DFT results

| compound | space group | system | theory | remark | result |
|---|---|---|---|---|---|
| C<sub>22</sub>H<sub>12</sub>N<sub>2</sub>O<sub>2</sub>S | P-1, triclinic | at p = 0.5 GPa | PBEsol+D3(BJ) | doubtful | direction-averaged hole mass m<sub>h</sub> (harmonic mean) 6.059 mₑ |
| C<sub>13</sub>H<sub>10</sub>N<sub>4</sub>Te<sub>5</sub> | C2, monoclinic | - | r2SCAN+D3(BJ) | - | direction-averaged hole mass m<sub>h</sub> (harmonic mean) 1.222 mₑ |
| Mg<sub>2</sub>Ti<sub>2</sub>Ir<sub>2</sub>InAl | P-4m2, tetragonal | +1% (001) biaxial strain | G0W0+BSE | - | median optical excitation energy 2.635 eV |
| Sr<sub>2</sub>RuBiO<sub>6</sub> | Fm-3m, cubic | - | r2SCAN | - | direction-averaged hole mass m<sub>h</sub> (harmonic mean) 0.200 mₑ; maximum local spin moment 2.147 μB |